DFT results

* NaLi2TaO4 (C2/m): SevenNet-l3i5 (machine-learned potential) (remark: doubtful: the cell and its end members may not have kept one structure) enthalpy of mixing ΔH_mix from the C2/m end members Li3TaO4 and Na3TaO4 28.73 meV/atom